Simulation summary

r²SCAN+D3(BJ) gives the Ta-Ti-Nb compound Ta₂Ti₃Nb₄ (Fmmm, no. 69) (remark: doubtful: the cell and its end members may not have kept one structure) an energy of mixing from Ta5Nb4 and Ti5Nb4 in the Fmmm structure of 27.88 meV/atom.